Within r2SCAN+rVV10 on rescaled rev-vdW-DF2 geometries, a single Zr-for-Ir substitution 2.3 Å under the mixed Al–Ir termination of IrAl(110) (remark: the same calculation in rev-vdW-DF2 missed its lab check on pure metals) is found to have a substitution energy (Zr taken from solid Zr, Ir returned to solid Ir) of 0.84 eV and a segregation energy (from the like site 4.4 Å deep, negative if this site is favored) of -1.65 eV.
A Zn atom (bonded to 4 O; 2.67 Å from the defect) at an O vacancy holding one H (charge -1; as H on metal; the missing O was bonded to 1 In, 1 Ga and 2 Zn; nearest metals Ga at 1.9 Å, In at 2.2 Å, Zn at 2.2 Å, Zn at 2.7 Å and Zn at 3.6 Å) in amorphous InGaZnO4 (cooled at 270 K/ps) was studied in DFT (r2SCAN) (remark: not checked against measurements; a learned potential made the glass; it may ionize in a larger cell; metals trap two of the electrons, and in HSE06 such forms are almost never as stable as charge +1; without the cell's charged background, about 0.2 eV higher per unit of positive charge; with the core hole its sign may differ), where its initial-state Zn 1s binding-energy shift (relative to its element's mean in the defect-free film) equals 0.00 eV and its initial-state Zn 1s binding-energy shift (relative to the same atom without the defect) equals 0.06 eV.
Cr incorporated on the Si sublattice in zincblende Ge0.5Si0.5 (ordered structure, neutral charge state, 2 unpaired electrons) was studied in HSE06 (partly with r2SCAN force constants) + T-matrix (remark: not checked against measurements; leaves out scattering by the defect's spin or reorientation; from a small supercell, whose images affect the defect strongly; the real, disordered material conducts heat much less well), where its resonant phonon-scattering frequency equals 2.0 THz.
P substituting for Al at the Σ3 (111)[1-10] symmetric tilt grain boundary in CsCl-type RuAl (6.49 solute atoms per nm²) was studied in DFT (r2SCAN), where its shortest P-Ru distance equals 2.32 Å, its Bader charge of the P solute equals -0.27 e and its expansion normal to the boundary, relative to the clean one equals 0.04 Å.
layered hexagonal (held flat) Ga0.75Sc0.25N with compensating vacancies on 2.08% of the cation sites and compensating vacancies on 2.08% of the N sites (σ = 0, single SQS configuration, Ga35Sc12N47) was studied in DFT (r2SCAN) (remark: not checked against measurements), where its energy relative to the wurtzite phase equals 256.5 meV per formula unit.
Within rev-vdW-DF2, SiClI3 adsorbed on Si-terminated tetragonal WSi2(112) (remark: this method missed its lab check; an adsorbate has partly split) is found to have an adsorption energy (negative if bound) of -1.22 eV and a formation energy (against HCl(g), SiH4(g), HI(g) and H2(g)) of -3.97 eV.
The reaction O-H* + HfCpCl3 → O-Hf(C5H5)Cl2* + HCl (HfCpCl3 = trichloro(cyclopentadienyl)hafnium) at a full inhibitor layer of bis(dimethylamino)dimethylsilane (bound by SiMe2(NMe2)2 + H* → SiC4H12N* + C2H7N; 2.1 per nm²), less one molecule per cell, on amorphous SiO2 surface bearing 4.1 OH groups per nm² (10 Pa gas pressure, 1.45 nm² cell) was studied in transition-state theory on optB88-vdW//r2SCAN+rVV10 (remark: not checked against measurements; one patch of a glass that a learned potential made; the reference layer relaxed to a lower form; the slab has a lower form; with estimated vibrations), where its log10 of the net rate per site in s⁻¹, ignoring competing reactions (150 °C) equals 2.0, its log10 of the net rate per site in s⁻¹, ignoring competing reactions (250 °C) equals 1.4 and its log10 of the net rate per site in s⁻¹, ignoring competing reactions (350 °C) equals 1.0.
An O atom (neighbours Ga at 1.91 Å (which has 4 O), Ga at 1.91 Å (4 O), Zn at 2.08 Å (4 O), In at 2.31 Å (5 O)) in amorphous multicomponent oxide with In, Ga and Zn cations in a mole ratio of 1:1:4 (defect-free, melt-quenched sample 2, broadened by 1 eV, energy scale aligned to the experimental peak of ZnO) was studied in LAK with a full core hole on r2SCAN geometries (remark: not checked against measurements; a learned potential made the glass), where its peak cross-section of the O K-edge absorption (the only peak) equals 1.35 Mb.
Within r2SCAN molecular dynamics, a recoiling Ge atom in Ge (space group Fd-3m) (bonded to 4 Ge, 144-atom cell at 0 K, kicked about 3° off [100], 52° from pointing at a bonded neighbour, on a line that passes 1.9 Å from the Ge atom 1.5 Å ahead, one trajectory after a recoil of 17.2 eV) is found to have a kinetic energy of the struck atom (at 6.33 fs) of 16.19 eV, a kinetic energy of the struck atom (at 8.05 fs) of 15.64 eV, a kinetic energy of the struck atom (at 11.58 fs) of 14.32 eV, a kinetic energy of the struck atom (at 19.16 fs) of 11.68 eV, a kinetic energy of the struck atom (at 27.49 fs) of 10.18 eV and a kinetic energy of the struck atom (at 40.62 fs) of 9.61 eV.
Within r2SCAN+rVV10//rev-vdW-DF2, *MoOI4 → *MoOI3 + *I on t-MoSi2(112) (tetragonal phase, Si-terminated) (remark: this method puts whole depositions too far uphill; the surface itself rearranges) is found to have a reaction energy (each species adsorbed separately) of -1.31 eV.
Within PBEsol on rescaled r2SCAN geometries, the O interstitial in Os (space group P6_3/mmc) (at 1 bar O2, assuming no compound formation) (remark: the same calculation in r2SCAN missed its lab check on heats of solution) is found to have a log10 of the solubility in O atoms per host atom (100 °C) of -39.7, a log10 of the solubility in O atoms per host atom (400 °C) of -24.2 and a log10 of the solubility in O atoms per host atom (800 °C) of -17.0.
Within DFT (PBEsol), the band of the antisymmetric Hf-O stretch of O bonded to two Hf (mixed with the skeletal bend at Hf bonded to seven O; one mode per cell) at the reacting site before the step (O)2HfCl2* + H2O → (O)2HfCl(OH)* + HCl (earlier: HfCl4 binds at O-H and loses Cl as HCl, then the grafted group loses Cl as HCl to another O-H) on hydroxylated monoclinic HfO2(-111), with 2.3 terminal OH and 2.3 bridging OH per nm² (1.3 nm² cell) (remark: not checked against measurements) is found to have an infrared intensity (per cell, field normal to the surface) of 110 km/mol.